First-principles data

PBEsol gives trigonal NaLiCdO2 (space group P3m1) ((11-20) in-plane biaxial strain of +1.5%) a frequency of the lowest Γ-point optical mode (negative values denote imaginary frequencies) of 115.1 cm⁻¹.